Computed values

Compound, Space group, Case, Functional, Density of states within about 0.2 eV of the Fermi level [states/eV per atom]
In2CN, R-3m, "(11-20) surface, 10.0 Å film", DFT (PBE), 0.582
3R-Nb2CS2, -, -, DFT (PBEsol), 0.287
(110)-oriented PtSn4-type Sn4Ir surface, -, film 5.6 angstroms in thickness, DFT (PBE), 0.549
FeB-type TiSi, Pnma, "(010) surface, 3.6 Å film", DFT (PBEsol), 0.858